DFT results

Formula; Symmetry; Theory; Result
ScGa(BO3)2; R-3; r2SCAN meta-GGA; "density 4.16 g/cm3; decomposition energy ΔEd (compound minus competing phases) 0 meV/atom; cohesive energy per atom 6.44 eV per atom"
K3BrCl2; P-3m1, trigonal; diffusion Monte Carlo on cohesion (with LDA's fixed nodes); E_coh (DMC) 3.29 eV per atom